Simulation summary

1. simulation model 2 of a non-crystalline SiO2 layer over non-crystalline InGaZnO4, In atom (bonded to 1 N at 2.07 Å and 4 O at 2.12 to 2.21 Å; bonded to the added N; 1.2 Å into the amorphous InGaZnO4 from the interface) at an O vacancy with 2 N in place of 2 O beside it (charge 0; 2.6 Å into the amorphous InGaZnO4 from the interface) in a stack: HSE06 hybrid DFT (remark: one small model of the interface; includes a wider rearrangement of the stack; atoms move off their sites) intrinsic-atomic-orbital (IAO) charge of In (ground state) 1.17 e